Simulation summary

[r²SCAN + T-matrix and Boltzmann transport] 3C-silicon carbide (F-43m), Ga_C defect, charge +1, 2 unpaired electrons, no free-carrier scattering, 1e20 defects/cm³ (remark: this method missed its lab check on dopants that give free carriers; the defect's scattering is probably a little low; leaves out scattering by the defect's spin or reorientation; may not be converged in the phonon mesh; rough, as its electronic state depends on the k-points): κL (300 K, defect IFC perturbation only) = 185 W/mK